With DFT (r2SCAN), we obtain for the (100) facet of rhodium tantalum oxide RhTaO$_4$ (space group I4$_1$md, No. 109) a surface energy σ of 1.2 J/m^2.

Calculations on Ac2HPO2 (space group Cm) with r2SCAN+D4 yield a G of 43 GPa and a tensile modulus of 110 GPa.

With r2SCAN with the gap of HSE06, with independent particles, we obtain for Zr$_4$Hf$_3$GeO$_{16}$ (space group P1, No. 1) a maximum principal long-wavelength index of refraction of 2.10 and an oscillator energy in the single-oscillator model of refractive index dispersion of 10.1 eV.

With Boltzmann equation in PET-MAD, on a structure that the potential relaxed and DFT didn't, we obtain for the strontium bismuth copper telluride SrBiCuTe$_3$ (space group Pnma, No. 62) (temperature: 300) an average κ$_L$ at 300 K (MLIP, BTE) of 0.66 W/m-K, a lattice thermal conductivity along the most conductive direction at 300 K from the Boltzmann transport equation with a machine-learned potential of 1.01 W/m-K, a lowest principal lattice thermal conductivity (LTC) at 300 K from a phonon BTE calculation with a machine learning potential (MLP) of 0.44 W/m-K, a ratio of κ$_L$ along the most conductive direction to that along the least conductive at 300 K (Boltzmann transport, ML interatomic potential) of 2.28, a Tr(κ$_L$)/3 of the isotope-pure crystal at 300 K from the phonon Boltzmann equation with an ML interatomic potential of 0.66 W/m-K and an average phonon linewidth-to-frequency ratio at 300 K from the Boltzmann transport equation with a machine-learned interatomic potential of 4.42 %.

Calculations on ZnBe5Te6 (space group P3m1) with DFT (r2SCAN) yield a magnetic moment per atom of 0.0 Bohr magnetons per atom.

Calculations on V$_3$Mg$_2$Ca$_2$NaO$_{12}$ (space group I4$_1$/acd, No. 142) with Boltzmann equation in r2SCAN yield a Wigner coherence term as a fraction of the total lattice thermal conductivity at 300 K (r2SCAN, Boltzmann transport) of 27.65 %, a max-to-min anisotropy ratio of the phonon thermal conductivity at 300 K from r²SCAN BTE calculations of 1.04, a lowest directional κ$_L$ at 300 K (r2SCAN, phonon BTE) of 3.25 W/m-K, a mean fractional phonon linewidth at T = 300 K from r²SCAN Boltzmann transport calculations of 2.00 % and an average lattice thermal conductivity at 300 K (r2SCAN) of 3.33 W/m-K.

Calculations on the barium aluminum germanide BaAlGe (space group P$\bar{6}$m2, No. 187) with DFT (r2SCAN) yield a crystal density of 4.61 g cm⁻³, a formation energy with respect to competing phases of -22 meV atom⁻¹, a cohesion energy of 3.74 eV atom⁻¹ and a DOS(E$_F$) of 0.46 per eV per atom.

With r2SCAN+U, we obtain for Fe2Ga2As2O9 (space group Pbam) a magnetic moment per atom of 0.0 Bohr magnetons per atom.

With hybrid DFT (HSE06), we obtain for InSbSiO$_6$ (space group P312, No. 149) an E$_f$ of -1.9 eV atom⁻¹.

With DFT (r2SCAN), we obtain for the tantalum vanadium carbide TaV$_2$C$_3$ (space group P$\bar{3}$m1, No. 164) a crystal density of 9.07 g cm⁻³, a formation energy with respect to competing phases of 85 meV atom⁻¹, a cohesion energy of 7.24 eV atom⁻¹ and a DOS(E$_F$) of 0.35 per eV per atom.

Calculations on the indium telluride In$_5$Te$_6$ (space group C2/m, No. 12) with r2SCAN+rVV10 yield a volume of 30 A^3/atom.

Calculations on Nb2I5Br (space group Pmmn) with r2SCAN+rVV10 yield a magnetic moment per atom of 0.0 Bohr magnetons per atom.